At the optB88-vdW level, Ag5PdAl9 [R3] (remark: doubtful: it includes the strain energy of another functional's geometry) shows an energy of mixing from Ag2Al3 and Pd2Al3 in the P-3m1 structure of -6.639 meV/atom.